First-principles data

crystal	symmetry	case	method	remark	substitutional energy [eV]
Th3B2C3	P2/m	gallium substituting for boron, 1 in 8	MACE-MPA-0 (machine-learned potential)	-	0.66
2H graphite (carbon)	-	substitutional nitrogen atom (site 1 of 2), 1 in 36	rev-vdW-DF2	doubtful	0.69
CuAl3	P-3m1	gallium substituting for aluminum (next to 9 Al and 3 Cu), 1 in 27	DFT (LDA)	doubtful: it includes the strain energy of another functional's geometry	0.12
TiPtSe4	P-3m1	antimony substituting for titanium, 1 in 4	r2SCAN+rVV10	doubtful: it includes the strain energy of another functional's geometry	3.27
Nb3Ir	Pm-3n	Zr substituting for Nb, 1 in 24	rev-vdW-DF2	doubtful: it includes the strain energy of another functional's geometry	-0.08
SnGe7	R3m	antimony substituting for germanium (site 6 of 7), 1 in 28	DFT (r2SCAN)	-	0.74
Li6LaYBi4	P2/m	selenium substituting for bismuth (next to 2 La, 7 Li and 1 Y), 1 in 8	rSCAN	doubtful: it includes the strain energy of another functional's geometry	-1.24
LiFeP	P4/nmm	antimony substituting for phosphorus, 1 in 8	DFT (LDA)	doubtful: it includes the strain energy of another functional's geometry	1.93
LiZn3	P63/mmc	copper substituting for lithium, 1 in 6	PET-MAD-S 1.6 (machine-learned potential)	-	0.37
PtNiAl2	I4/mmm	gold substituting for platinum, 1 in 8	r2SCAN+SOC	doubtful: it includes the strain energy of another functional's geometry	1.50
MgAg2Al	Fm-3m	gold substituting for silver, 1 in 16	DFT-PBE	-	-0.70
CoNiSi4	R-3m	tin substituting for silicon (10-fold site), 1 in 16	DFT-PBE	doubtful: it includes the strain energy of another functional's geometry	2.04